First-principles data

* europium strontium oxide (EuSrO2) (P4/mmm, #123): PBE density of states within about 0.4 eV of the Fermi energy 0.497 states/eV per atom, spin polarization near EF 82.53 %, highest spin magnetic moment among all atomic sites 6.610 μB, energy difference ΔE with respect to the P2/m ordered configuration 3.455 meV/atom